* SrB2S3O13 (Pnma): r2SCAN meta-GGA VB1–VB2 splitting 0.00 eV
* Cs2RbRh3F12 (R-3m): r2SCAN meta-GGA VB1–VB2 splitting 0.00 eV
* NaAgPb2Cl6 (R3): r2SCAN+rVV10 VB1–VB2 splitting 0.00 eV
* CsPrHgSe3 (Cmcm): r2SCAN+rVV10 VB1–VB2 splitting 0.02 eV
* SrY2PdO5 (P4/mbm): r2SCAN meta-GGA VB1–VB2 splitting 0.00 eV
* SrGa2Ge2O8 (P2_1/c): r2SCAN meta-GGA VB1–VB2 splitting 0.00 eV
* KZn4(BO3)3 (P2/c): r2SCAN meta-GGA VB1–VB2 splitting 0.00 eV
* Cs2HfSe3 (Cmcm): r2SCAN+rVV10 VB1–VB2 splitting 0.07 eV
* Ba2BiInSe5 (Cmc2_1): r2SCAN+rVV10 VB1–VB2 splitting 0.31 eV
* Rb3Hg2Cl2F5 (I4/mmm): r2SCAN meta-GGA VB1–VB2 splitting 0.24 eV
* Ag6V2O5(AsO4)2 (C2/c): r2SCAN meta-GGA VB1–VB2 splitting 0.00 eV
* MgCr2O7 (P2_1): r2SCAN meta-GGA VB1–VB2 splitting 0.02 eV